DFT results

LiYSiO₄ (121̄) surface [P2₁/c, #14]
functional: DFT-r2SCAN
IP: 6.35 eV

PbSiO₃ (0001) surface [R3̄, #148]
functional: r2SCAN+rVV10
IP: 4.90 eV

Cu₂HgGeTe₂Se₂ (100) surface [C2, #5]
functional: DFT-r2SCAN
IP: 4.84 eV

LiCrP2O7 [C2], (20-1) surface
functional: r2SCAN+U
IP: 7.10 eV

cubic CdSe (110) surface [F4̄3m, #216]
functional: DFT-r2SCAN
IP: 5.96 eV
experiment: CdSe (wurtzite, P63mc): ionisation energy = 6.62 eV ((110) face, photothreshold)

double perovskite La₂NiTiO₆ (010) surface
functional: r2SCAN+U
IP: 5.87 eV

Na₂Bi₄O₇ (110) surface [C2/c, #15]
functional: r2SCAN+rVV10
IP: 5.30 eV

GeAs4O12 [Pbcn], (110) surface
functional: DFT-r2SCAN
IP: 9.08 eV